Computed values

transition-state theory with Eckart tunneling on ωB97M-V//ωB97X-D3(BJ) gives the gas-phase conversion of SiH3N(CH3)2 to SiH3SiCl3 via silylation by Si2Cl6 with release of SiCl3N(CH3)2 (remark: not checked against measurements) a log10 of the reaction probability per collision (100 °C, high-pressure limit) of -22.9, a log10 of the reaction probability per collision (200 °C, high-pressure limit) of -19.6, a log10 of the reaction probability per collision (300 °C, high-pressure limit) of -17.4 and a log10 of the reaction probability per collision (400 °C, high-pressure limit) of -15.8.
transition-state theory with Eckart tunneling on ωB97M-V//ωB97X-D3(BJ) predicts that the gas-phase protolysis Sn(CH3)4 + CH3OH → Sn(CH3O)(CH3)3 + CH4 (remark: this method missed its lab check on rates) has a log10 of the reaction probability per collision (100 °C, high-pressure limit) of -22.7, a log10 of the reaction probability per collision (200 °C, high-pressure limit) of -18.9, a log10 of the reaction probability per collision (300 °C, high-pressure limit) of -16.4 and a log10 of the reaction probability per collision (400 °C, high-pressure limit) of -14.6.
transition-state theory with Eckart tunneling on ωB97M-V//ωB97X-D3(BJ) gives the gas-phase reaction Hf(MeCp)2(CH3)2 + Si(OH)2(OSiH3)2 → Hf(OSi(OH)(OSiH3)2)(MeCp)2(CH3) + CH4 (second reactant: a molecular model of a geminal silanol; surface modeled: silica) (remark: not checked against measurements; overstated, as the saddle lies below the reactants) a log10 of the reaction probability per collision (100 °C, high-pressure limit) of -8.8, a log10 of the reaction probability per collision (200 °C, high-pressure limit) of -8.9, a log10 of the reaction probability per collision (300 °C, high-pressure limit) of -8.9 and a log10 of the reaction probability per collision (400 °C, high-pressure limit) of -8.9.
transition-state theory with Eckart tunneling on ωB97M-V//ωB97X-D3(BJ) predicts that TaF5 + BBr3 → TaBrF4 + BBr2F (gas-phase ligand exchange) (remark: not checked against measurements; part of the path wasn't followed, so the barrier may be higher; overstated, as the saddle lies below the reactants) has a log10 of the reaction probability per collision (100 °C, high-pressure limit) of -3.7, a log10 of the reaction probability per collision (200 °C, high-pressure limit) of -4.1, a log10 of the reaction probability per collision (300 °C, high-pressure limit) of -4.3 and a log10 of the reaction probability per collision (400 °C, high-pressure limit) of -4.4.
transition-state theory with Eckart tunneling on ωB97M-V//ωB97X-D3(BJ) gives AlCl3 + GeH3 → AlCl2 + GeH3Cl (abstraction, gas phase) a log10 of the reaction probability per collision (100 °C, high-pressure limit) of -15.3, a log10 of the reaction probability per collision (200 °C, high-pressure limit) of -12.7, a log10 of the reaction probability per collision (300 °C, high-pressure limit) of -11.1 and a log10 of the reaction probability per collision (400 °C, high-pressure limit) of -9.9.
transition-state theory with Eckart tunneling on ωB97M-V//ωB97X-D3(BJ) gives the gas-phase reaction ZrCl4 + PH3 → Zr(PH2)Cl3 + HCl (remark: this method missed its lab check on rates) a log10 of the reaction probability per collision (100 °C, high-pressure limit) of -24.5, a log10 of the reaction probability per collision (200 °C, high-pressure limit) of -20.0, a log10 of the reaction probability per collision (300 °C, high-pressure limit) of -17.0 and a log10 of the reaction probability per collision (400 °C, high-pressure limit) of -14.9.
transition-state theory with Eckart tunneling on ωB97M-V//ωB97X-D3(BJ) predicts that Ti(CH3)Cl3 + HN(CH3)2 → Ti(N(CH3)2)Cl3 + CH4 (protonolysis, gas phase) (remark: this method missed its lab check on rates) has a log10 of the reaction probability per collision (100 °C, high-pressure limit) of -13.4, a log10 of the reaction probability per collision (200 °C, high-pressure limit) of -11.9, a log10 of the reaction probability per collision (300 °C, high-pressure limit) of -10.9 and a log10 of the reaction probability per collision (400 °C, high-pressure limit) of -10.1.
transition-state theory with Eckart tunneling on ωB97M-V//ωB97X-D3(BJ) predicts that the gas-phase reaction Pt(CH2CHCH2)2 + SiH3N(CH3)2 → Pt(CH2CHCH2)(N(CH3)2) + SiH3CH2CHCH2 (remark: not checked against measurements) has a log10 of the reaction probability per collision (100 °C, high-pressure limit) of -20.4, a log10 of the reaction probability per collision (200 °C, high-pressure limit) of -17.6, a log10 of the reaction probability per collision (300 °C, high-pressure limit) of -15.8 and a log10 of the reaction probability per collision (400 °C, high-pressure limit) of -14.5.
transition-state theory with Eckart tunneling on ωB97M-V//ωB97X-D3(BJ) predicts that the gas-phase ligand exchange HfF4 + BCl3 → HfClF3 + BCl2F (remark: not checked against measurements; overstated, as the saddle lies below the reactants) has a log10 of the reaction probability per collision (100 °C, high-pressure limit) of -2.3, a log10 of the reaction probability per collision (200 °C, high-pressure limit) of -2.7, a log10 of the reaction probability per collision (300 °C, high-pressure limit) of -2.9 and a log10 of the reaction probability per collision (400 °C, high-pressure limit) of -3.1.
transition-state theory with Eckart tunneling on ωB97M-V//ωB97X-D3(BJ) gives the gas-phase reaction WO2Cl2 + PH3 → WO2(PH2)Cl + HCl (remark: this method missed its lab check on rates) a log10 of the reaction probability per collision (100 °C, high-pressure limit) of -21.4, a log10 of the reaction probability per collision (200 °C, high-pressure limit) of -17.7, a log10 of the reaction probability per collision (300 °C, high-pressure limit) of -15.3 and a log10 of the reaction probability per collision (400 °C, high-pressure limit) of -13.6.
transition-state theory with Eckart tunneling on ωB97M-V//ωB97X-D3(BJ) predicts that SnCl4 + SiCl3 → SnCl3 + SiCl4 (abstraction, gas phase) has a log10 of the reaction probability per collision (100 °C, high-pressure limit) of -5.9, a log10 of the reaction probability per collision (200 °C, high-pressure limit) of -5.6, a log10 of the reaction probability per collision (300 °C, high-pressure limit) of -5.4 and a log10 of the reaction probability per collision (400 °C, high-pressure limit) of -5.3.
transition-state theory with Eckart tunneling on ωB97M-V//ωB97X-D3(BJ) predicts that the gas-phase ligand exchange SiH2I2 + Si(CH3)3(N(CH3)2) → SiH2IN(CH3)2 + SiI(CH3)3 (remark: not checked against measurements) has a log10 of the reaction probability per collision (100 °C, high-pressure limit) of -20.5, a log10 of the reaction probability per collision (200 °C, high-pressure limit) of -17.8, a log10 of the reaction probability per collision (300 °C, high-pressure limit) of -16.0 and a log10 of the reaction probability per collision (400 °C, high-pressure limit) of -14.8.
transition-state theory with Eckart tunneling on ωB97M-V//ωB97X-D3(BJ) (ωB97X-V for some structures) predicts that the gas-phase conversion of ReCl5 to Re(SiH3)Cl4 via silylation by Si2H6 with release of SiH3Cl (remark: not checked against measurements; a lower saddle may exist; part of the path wasn't followed, so the barrier may be higher; strong spin-orbit coupling is left out) has a log10 of the reaction probability per collision (100 °C, high-pressure limit) of -17.7, a log10 of the reaction probability per collision (200 °C, high-pressure limit) of -15.2, a log10 of the reaction probability per collision (300 °C, high-pressure limit) of -13.5 and a log10 of the reaction probability per collision (400 °C, high-pressure limit) of -12.3.
transition-state theory with Eckart tunneling on ωB97M-V//ωB97X-D3(BJ) gives the gas-phase reaction SiHCl(CH3)2 + HCl → SiHCl2CH3 + CH4 (remark: this method missed its lab check on rates) a log10 of the reaction probability per collision (100 °C, high-pressure limit) of -25.9, a log10 of the reaction probability per collision (200 °C, high-pressure limit) of -21.3, a log10 of the reaction probability per collision (300 °C, high-pressure limit) of -18.3 and a log10 of the reaction probability per collision (400 °C, high-pressure limit) of -16.2.
transition-state theory with Eckart tunneling on ωB97M-V//ωB97X-D3(BJ) predicts that the gas-phase reaction SiHCl3 + CH3CH2OH → SiHCl2OCH2CH3 + HCl (remark: this method missed its lab check on rates; part of the path wasn't followed, so the barrier may be higher) has a log10 of the reaction probability per collision (100 °C, high-pressure limit) of -11.8, a log10 of the reaction probability per collision (200 °C, high-pressure limit) of -10.6, a log10 of the reaction probability per collision (300 °C, high-pressure limit) of -9.7 and a log10 of the reaction probability per collision (400 °C, high-pressure limit) of -9.1.
transition-state theory with Eckart tunneling on ωB97M-V//ωB97X-D3(BJ) gives the gas-phase ligand exchange SiF4 + SiCl(CH3)3 → SiClF3 + SiF(CH3)3 (remark: not checked against measurements) a log10 of the reaction probability per collision (100 °C, high-pressure limit) of -25.9, a log10 of the reaction probability per collision (200 °C, high-pressure limit) of -21.5, a log10 of the reaction probability per collision (300 °C, high-pressure limit) of -18.7 and a log10 of the reaction probability per collision (400 °C, high-pressure limit) of -16.6.
transition-state theory with Eckart tunneling on ωB97M-V//ωB97X-D3(BJ) gives the gas-phase ligand exchange Ni(tmeda)Cl2 + SiH2I2 → Ni(tmeda)ClI + SiH2ClI (tmeda: tetramethylethylenediamine) (remark: not checked against measurements) a log10 of the reaction probability per collision (100 °C, high-pressure limit) of -11.9, a log10 of the reaction probability per collision (200 °C, high-pressure limit) of -10.9, a log10 of the reaction probability per collision (300 °C, high-pressure limit) of -10.3 and a log10 of the reaction probability per collision (400 °C, high-pressure limit) of -9.8.
transition-state theory with Eckart tunneling on ωB97M-V//ωB97X-D3(BJ) gives the gas-phase reaction Ta(CH3)2Cl2F + HF → Ta(CH3)Cl2F2 + CH4 (remark: this method missed its lab check on rates) a log10 of the reaction probability per collision (100 °C, high-pressure limit) of -6.3, a log10 of the reaction probability per collision (200 °C, high-pressure limit) of -5.9, a log10 of the reaction probability per collision (300 °C, high-pressure limit) of -5.6 and a log10 of the reaction probability per collision (400 °C, high-pressure limit) of -5.4.
transition-state theory with Eckart tunneling on ωB97M-V//ωB97X-D3(BJ) gives the homogeneous gas-phase ligand exchange Hf(N(CH3)2)4 + SiH2I2 → Hf(N(CH3)2)3I + SiH2IN(CH3)2 (remark: not checked against measurements; overstated, as the saddle lies below the reactants) a log10 of the reaction probability per collision (100 °C, high-pressure limit) of -5.4, a log10 of the reaction probability per collision (200 °C, high-pressure limit) of -5.9, a log10 of the reaction probability per collision (300 °C, high-pressure limit) of -6.2 and a log10 of the reaction probability per collision (400 °C, high-pressure limit) of -6.4.
transition-state theory with Eckart tunneling on ωB97M-V//ωB97X-D3(BJ) gives the gas-phase ligand exchange SiBr4 + TiCl4 → SiBr3Cl + TiBrCl3 (remark: not checked against measurements) a log10 of the reaction probability per collision (100 °C, high-pressure limit) of -22.5, a log10 of the reaction probability per collision (200 °C, high-pressure limit) of -18.9, a log10 of the reaction probability per collision (300 °C, high-pressure limit) of -16.5 and a log10 of the reaction probability per collision (400 °C, high-pressure limit) of -14.8.
transition-state theory with Eckart tunneling on ωB97M-V//ωB97X-D3(BJ) predicts that the gas-phase abstraction Ti(N(CH3)2)2Cl2 + O → Ti(CH3NCH2)(N(CH3)2)Cl2 + OH (remark: not checked against measurements; in ωB97M-V at 300 °C it's limited by collisions, so only an upper bound; overstated, as the saddle lies below the reactants; the pair may be trapped as a complex) has a log10 of the reaction probability per collision (100 °C, high-pressure limit) of 0.0, a log10 of the reaction probability per collision (200 °C, high-pressure limit) of 0.0, a log10 of the reaction probability per collision (300 °C, high-pressure limit) of 0.0 and a log10 of the reaction probability per collision (400 °C, high-pressure limit) of 0.0.
transition-state theory with Eckart tunneling on ωB97M-V//ωB97X-D3(BJ) predicts that the gas-phase protolysis TaH3Cp2 + HCl → TaH3CpCl + CpH (remark: this method missed its lab check on rates) has a log10 of the reaction probability per collision (100 °C, high-pressure limit) of -27.0, a log10 of the reaction probability per collision (200 °C, high-pressure limit) of -22.0, a log10 of the reaction probability per collision (300 °C, high-pressure limit) of -18.8 and a log10 of the reaction probability per collision (400 °C, high-pressure limit) of -16.5.
transition-state theory with Eckart tunneling on ωB97M-V//ωB97X-D3(BJ) predicts that TiH2F2 + SiH4 → TiH3F + SiH3F (gas-phase ligand exchange) (remark: not checked against measurements) has a log10 of the reaction probability per collision (100 °C, high-pressure limit) of -15.7, a log10 of the reaction probability per collision (200 °C, high-pressure limit) of -13.1, a log10 of the reaction probability per collision (300 °C, high-pressure limit) of -11.4 and a log10 of the reaction probability per collision (400 °C, high-pressure limit) of -10.2.
transition-state theory with Eckart tunneling on ωB97M-V//ωB97X-D3(BJ) predicts that the gas-phase abstraction WH2Cp2 + Br → WHCp2 + HBr (remark: not checked against measurements; in ωB97M-V at 300 °C it's limited by collisions, so only an upper bound; overstated, as the saddle lies below the reactants; strong spin-orbit coupling is left out) has a log10 of the reaction probability per collision (100 °C, high-pressure limit) of 0.0, a log10 of the reaction probability per collision (200 °C, high-pressure limit) of 0.0, a log10 of the reaction probability per collision (300 °C, high-pressure limit) of 0.0 and a log10 of the reaction probability per collision (400 °C, high-pressure limit) of 0.0.